Simulation summary

Na3HF2 (Immm)
functional: r2SCAN
electron mass parallel to the c-axis: 0.72 m0
conduction-band effective mass along a: 0.73 m0
me*[010]: 0.74 m0

orthorhombic NbNiZn (Pmma)
functional: r2SCAN
number of electrons in occupied 4d states per Nb atom: 4.6
EF-referenced center of mass of the occupied Nb 4d partial DOS: -2.50 eV
number of electrons in occupied 3d states per Ni atom: 8.8
EF-referenced center of mass of the occupied Ni 3d partial DOS: -2.23 eV
number of electrons in occupied 3d states per Zn atom: 9.9
EF-referenced center of mass of the occupied Zn 3d partial DOS: -7.66 eV

hexagonal AlRhO₃ (P6₃/mmc)
functional: r2SCAN
electron effective mass in the ab plane: 1.5 m0
electron mass parallel to the c-axis: 1.5 m0

orthorhombic V₅Mo (Cmmm)
functional: r2SCAN
bulk elastic modulus: 169 GPa